DFT results

gas-phase reaction Pt(MeCp)(CH3)3 → Pt(CH3)3 + MeCp; rev-vdW-DF2//PBE0-D3(BJ) (remark: not checked against measurements); molar enthalpy of reaction at 298 K: 278.3 kJ/mol
bare amorphous InGaZnO4, C atom (in C2H5; bonded to 3 H and C) of reacted ZnEt2 (split into C2H5Zn (on O) and C2H5 (on In)), coverage 0.86 per nm²; HSE06 ΔSCF on r²SCAN+rVV10 geometries (remark: its lab check passed, but had no case like this; one small patch, and a learned potential made the glass; other products may be lower); C 1s core-electron binding energy (CEBE) from the adsorbate-free substrate's vacuum level on a scale anchored to one measured line: 290.64 eV
gas-phase CF3CH2CHF2 fragmentation yielding CF3CH2 and CHF2, parent molecule: 1,1,1,3,3-pentafluoropropane; B2GP-PLYP-D3(BJ)//ωB97X-D3(BJ) (remark: not checked against measurements); bond dissociation energy at 0 K: 3.93 eV
gas-phase oxidative addition of CH4 to Rh(acac) giving RhH(acac)(CH3), acac: acetylacetonate; ωB97X-D3(BJ); r(C···H) in the product (cleaved bond): 2.38 Å; MBO of the broken C–H bond in the product: 0.04; d(Rh–C) of the new bond in the product: 2.01 Å; Mayer's bond order for the new rhodium-carbon bond in the reaction product: 1.02; d(Rh–H) of the new bond in the product: 1.50 Å; Mayer's bond order for the new rhodium-hydrogen bond in the reaction product: 0.96
AlB2-type tantalum diboride [P6/mmm, no. 191]; RPBE (remark: not checked against measurements); ρ₀λ product along a (constant mean free path approximation): 5.94 ×10⁻¹⁶ Ω m²; resistivity–mean free path product for transport along c, constant-λ approximation: 5.72 ×10⁻¹⁶ Ω m²; ρλ averaged over directions at constant λ: 5.87 ×10⁻¹⁶ Ω m²
thermally activated ALD of IrSi using Ir(CH2CHCH2)(CO)3/SiH3Cl cycles on IrSi(011) terminated by silicon (cell edges b < a < c), doses: 10 Pa for 2 s then 100 Pa for 10 s, with 5 s purges; a mean-field microkinetic model on optB88-vdW//rev-vdW-DF2 (worse than guessing on published processes) (remark: this model missed its lab check; growth from the precursor alone may be false; the model has no sink for the precursor's carbon, so any that stays limits growth; some by-products' volatility is assumed; self-limited growth, off the film's composition, with solid SiC favoured); net Ir GPC at 200 °C: 0.26 atoms/nm²; net Si GPC at 200 °C: 0.43 atoms/nm²
tetragonal germania, Vac(O)–F(O) pair, lowest-energy configuration for each charge state; HSE06 (remark: not checked against measurements); lowest principal value of the defect elastic dipole, q = +1, Fermi energy at the valence-band maximum (expansion positive): -5.9 eV; middle eigenvalue of the elastic dipole tensor, charge state +1, E_F at the valence band maximum (positive for lattice expansion): 1.1 eV; highest principal component of the elastic dipole tensor, P_max (charge state +1, Fermi level at the valence band maximum, positive for expansion of the host): 15.5 eV
Mo-site In in free-standing 2H-MoTe2 single layer; HSE06 (remark: such values missed their lab check); (+1/0) level relative to the valence band maximum: 0.00 eV; donor ionization energy (+1/0): 1.57 eV; (+1/0) charge transition level relative to the vacuum level: -5.22 eV; acceptor ionization energy (0/-1): 0.88 eV; (0/-1) level's depth below the conduction band minimum: 0.69 eV; (0/-1) charge transition level relative to the vacuum level: -4.34 eV
vapor-phase elimination of atomic F from InFI2 to give InI2; CCSD(T)//ωB97X-D3(BJ) (remark: not checked against measurements); bond dissociation energy at 0 K: 4.50 eV
Zn at the Σ11 (332)[1-10] symmetric tilt grain boundary in bcc Mo, one solute atom per 0.93 nm²; r2SCAN (remark: not checked against measurements); solute segregation energy at the fracture surface, lowest-energy site of both surfaces, relative to a substitutional site in bulk Mo (negative means attraction to the surface): -1.42 eV
the gas-phase reaction Ru(dmbd)(CO)2 + Si(NH2)(OSiH3)3 → RuH(NHSi(OSiH3)3)(dmbd)(CO)2, second reactant: a molecular model of an amino group on oxide; surface modeled: silicon oxynitride; dmbd: 2,3-dimethylbutadiene; ωB97X-D3(BJ); ΔS_rxn at 298 K and 1 bar: -230.6 J/(mol K); vibrational zero-point term in Δ_rH: 0.7 kJ/mol
Al3Ni [Pnma, no. 62], jump of one host Al atom into a neighboring Al vacancy, jump from Al Wyckoff position 8d to an equivalent position, length 2.72 Å, displacement [-0.34, 0.11, 0.27] in units of the cell vectors; r²SCAN + a wind-force scattering model (remark: this method missed its lab check; its sign is often wrong in transition metals); electron-wind coefficient K = Z*_wind ρ for current along the jump (negative for a push along the electron flow): -116 uOhm cm; electromigration wind-force coefficient K, Z*_wind × ρ, with j ∥ a (negative = force in the direction of electron flow): -132 uOhm cm; K (= ρ·Z_wind, j ∥ c, negative along the electron flow): -101 uOhm cm
CHNH2(ads) → CNH2(ads) + H(ads) on Si-terminated NbSi2(10-12); harmonic transition-state theory on r²SCAN+rVV10//rev-vdW-DF2 (remark: the same calculation in rev-vdW-DF2 missed its lab check on barriers; the surface itself rearranges); log10 of the forward rate constant in s⁻¹ at 200 °C: 5.6; log10 of the forward rate constant in s⁻¹ at 300 °C: 6.9; log10 of the forward rate constant in s⁻¹ at 400 °C: 7.9; log10(k_rev/s⁻¹) at 300 °C, per site at unit coverages: 5.5
amorphous Ta2O5 with 4.7 OH per 100 Å² of surface, bis(cyclopentadienyl)ruthenium adsorbed, A = 1.27 nm² per cell; transition-state theory on optB88-vdW//r²SCAN+rVV10 (remark: not checked against measurements; one patch of a glass that a learned potential made; the slab has a lower form); k_B T² d ln k_des/dT for molecular desorption at 250 °C: 1.09 eV; log10 of the molecular desorption rate constant in s⁻¹ at 150 °C: 3.7; log10 of the molecular desorption rate constant in s⁻¹ at 250 °C: 6.2; log10 of the molecular desorption rate constant in s⁻¹ at 350 °C: 7.9; log10 of the molecular desorption rate constant in s⁻¹ at 450 °C: 9.1
Al-terminated CsCl-type NiAl(100) under a thin melt-quenched TaN layer, 44×10¹⁴ atoms/cm² in the layer, 2-sample average, 131 Å² lateral cell; r2SCAN (remark: a learned potential made the layer); mean Al-N bond length at the interface with the substrate, added-atom bonds only: 1.94 Å; mean Al-Ta bond length at the interface with the substrate, added-atom bonds only: 2.97 Å
gaseous CF3SO3H, name: trifluoromethanesulfonic acid; binary-encounter-Bethe (BEB) theory on Hartree-Fock orbitals with an ωB97M-V threshold (remark: not checked against measurements); total cross section for ionization by electron impact at 200 eV: 9.13 Å²; total cross section for ionization by electron impact at 500 eV: 6.03 Å²; total cross section for ionization by electron impact at 1000 eV: 3.84 Å²
amorphous In-Ga-Zn oxide (In:Ga:Zn = 2:2:1), O atom (bonded to 1 In and 2 Ga; 2.68 Å from the defect) at interstitial H (charge -1; as a hydroxyl; nearest metals Zn at 2.4 Å, In at 2.7 Å, In at 2.8 Å, Ga at 2.9 Å and In at 3.1 Å); r2SCAN (remark: not checked against measurements; a learned potential made the glass; metals trap two of the electrons, and in HSE06 such forms are almost never as stable as charge +1; without the cell's charged background, about 0.2 eV higher per unit of positive charge; with the core hole its sign may differ); initial-state O 1s core-level shift (CLS) from the mean O binding energy in the defect-free film: -0.28 eV; initial-state chemical shift of the O 1s XPS binding energy from the same atom's defect-free value: -0.10 eV
amorphous Al2O3 with 7.2 OH per 100 Å² of surface, reaction C10H23OSi* + H* → C10H24OSi at a full inhibitor layer of (dimethylamino)dimethyl(octyl)silane (bound by SiMe2(nOct)(NMe2) + H* → SiC10H23* + C2H7N; 2.7 per nm²), A = 1.11 nm² per cell; r²SCAN+rVV10 (remark: crowded by its periodic images; one patch of a glass that a learned potential made; the slab has a lower form); H–O separation at the saddle point for the bond that forms: 1.19 Å; d_TS(O–H) of the bond cleaved in the reaction: 1.24 Å; d_TS(O–Al) of the bond cleaved in the reaction: 1.95 Å; lower bound on the magnitude of the imaginary vibrational frequency at the transition state: 829 cm-1; zero-point vibrational energy correction to the reaction barrier: -0.12 eV
amorphous In-Ga-Zn oxide (In:Ga:Zn = 1:1:4), O atom (of a hydroxyl; neighbours Zn at 1.99 Å (which has 4 O), Zn at 2.04 Å (5 O), Zn at 2.14 Å (5 O); H at 0.984 Å; 0.98 Å from the defect) at interstitial H (charge +1; as a hydroxyl; nearest metals Zn at 2.3 Å, Zn at 2.4 Å, Zn at 2.4 Å, Zn at 2.6 Å and Zn at 2.7 Å); r²SCAN ΔSCF (remark: a learned potential made the glass; includes a lasting rearrangement of the glass; without the cell's charged background, about 0.2 eV higher per unit of positive charge); XPS chemical shift ΔE_b of the O 1s level relative to its mean in the defect-free film: 1.25 eV
wurtzite Al0.67Sc0.33N with 16.7% La on the cation sublattice, (0001) epitaxial film, biaxial strain of 0%, alloy modelled by one Al24Sc16La8N48 SQS, spatially uniform P reversal passing through hexagonal BN-like layers; r²SCAN+rVV10 (remark: this method missed its lab check; real films switch at far lower fields); intrinsic coercive field from the maximum slope of the switching path, forward: 25.4 MV/cm; E_c (intrinsic, max. path slope, backward): 24.0 MV/cm
monoclinic zirconium dioxide, point defect C(i), charge +3, spin 1/2, about C1 symmetry, nucleus: Zr with 7 O at 2.03 to 2.25 Å and 1 C at 2.65 Å, 2.65 Å from the atom with the most spin; HSE06 (remark: this charge is never the stable one); net spin within the atom's Voronoi cell: 0.007 electrons; spin-up minus spin-down s occupation in the atom's PAW sphere: 0.001 electrons; atomic d spin population ρ_d (PAW sphere): 0.004 electrons
beta-silicon nitride, Vac(Si)–Vac(N) pair, on N bonded to 3 Si at 1.73 Å on average, magnetization 2 μB per cell at charge +1 and 1 μB per cell at charge 0; HISS (remark: such values missed their lab check); vertical emission energy for radiative electron capture at charge state +1: 4.06 eV; vertical photoionisation energy for electron release from charge state 0: 6.08 eV; vertical emission energy for radiative hole capture at charge state 0: 0.55 eV; vertical optical transition energy for hole ionization at q = +1: 2.57 eV
NiI adsorbed on Al/Ni-terminated NiAl(110); rev-vdW-DF2; nearest surface Al distance from adsorbate Ni: 2.28 Å; minimum Ni(ads)-Ni(surf) bond distance: 2.40 Å; nearest surface Ni distance from adsorbate I: 2.69 Å; length of the Ni–I bond in the adsorbed state: 2.45 Å
gas-phase reaction Rh(acac)3 + H2O → Rh(OH)(acac)2 + Hacac, acac: acetylacetonato; r²SCAN-D4//PBE0-D3(BJ) (remark: not checked against measurements); reaction enthalpy change, ΔH_rxn (298 K): 166.5 kJ/mol
amorphous In-Ga-Zn oxide (In:Ga:Zn = 2:1:1), O atom (bonded to 2 In and 2 Zn; 3.03 Å from the defect) at an O vacancy holding two H (charge +2; as one H on metal and a hydroxyl; the missing O was bonded to 2 In and 2 Zn; nearest metals Zn at 1.9 Å, In at 2.2 Å, In at 2.2 Å, Zn at 2.6 Å and Zn at 3.5 Å); r2SCAN (remark: not checked against measurements; a learned potential made the glass; without the cell's charged background, about 0.2 eV higher per unit of positive charge; with the core hole its sign may differ); initial-state O 1s core-level shift (CLS) from the mean O binding energy in the defect-free film: 0.25 eV; initial-state chemical shift of the O 1s XPS binding energy from the same atom's defect-free value: 0.16 eV
V_O with added S near the a-HfO2/a-In2O3 interface, in the amorphous HfO2, 2.0 Å away from interface 1; r2SCAN (remark: one site in one model; a lower structure may be missing; includes a wider rearrangement of the stack; not checked against measurements); energy released on binding a free S atom, with the defect in charge state +2 both before and after: 2.85 eV; E_bind of S (isolated-atom reference, positive = stable against loss of the atom), E_F at the amorphous In2O3 CBM: 2.85 eV
α-cristobalite SiO2(101) with 4.9 Si-CH3 per nm², O atom (in O2; bonded to O, and to C of the surface) of reacted O2 (turned into CH3O2 (with CH3 from the slab, on Si)), coverage 0.61 per nm²; PBEsol ΔSCF on r²SCAN+rVV10 geometries (remark: its lab check passed, but had no case like this; other products may be lower; less sure, as electrons probably drifted into a level that the hole pulls down); O 1s core-electron binding energy (CEBE) from the adsorbate-free substrate's vacuum level on a scale anchored to one measured line: 538.87 eV; oxygen 1s core-electron binding energy shift (ΔCEBE) from the same level in the substrate: 2.07 eV
NH(ads) + O(ads) → OH(ads) + N(ads) on Al/Ir-terminated IrAl(110); harmonic transition-state theory on rev-vdW-DF2 (remark: this method missed its lab check on barriers); log10(k_f/s⁻¹) at 200 °C, per site at unit coverages: -2.7; log10(k_f/s⁻¹) at 300 °C, per site at unit coverages: 0.0; log10(k_f/s⁻¹) at 400 °C, per site at unit coverages: 2.0; log10(k_rev/s⁻¹) at 300 °C, per site at unit coverages: 6.4
amorphous In-Ga-Zn-O (In:Ga:Zn = 1:1:2), O atom (bonded to 1 In, 1 Ga and 2 Zn at 1.88 to 2.26 Å), defect-free, melt-quenched sample 6; LAK on r²SCAN geometries (remark: such values missed their lab check; a learned potential made the glass); C_Q(¹⁷O): 2.42 MHz
Si2H6* + F* → SiH3SiH2* + HF* over Ir(111) at an F precoverage of 11.6 per nm², in-plane cell area 1.03 nm²; RPBE//rev-vdW-DF2 (remark: a pose with a barely broken bond is lower; an adsorbate has partly split; an adsorbed state may be short-lived; it may split as it lands; only an estimate, as no saddle converged); activation energy relative to the separately adsorbed reactants: 0.52 eV
a single Ru adatom on Si(100)-(2×1), with one F on each dimer atom, including any reaction with the surface; rev-vdW-DF2 (remark: the same calculation in r2SCAN+rVV10 missed its lab check; an atom lies within the surface; it reacts with the surface, and a lower structure may well be missing); single-atom adsorption strength relative to the gas-phase atom (higher = more strongly bound): 5.37 eV
gaseous C6F12O, name: perfluoro(2-methyl-3-pentanone); binary-encounter-Bethe (BEB) theory on Hartree-Fock orbitals with an ωB97M-V threshold (remark: not checked against measurements); total cross section for ionization by electron impact at 100 eV: 18.8 Å²; total cross section for ionization by electron impact at 200 eV: 18.1 Å²; total cross section for ionization by electron impact at 500 eV: 12.3 Å²; total cross section for ionization by electron impact at 1000 eV: 7.96 Å²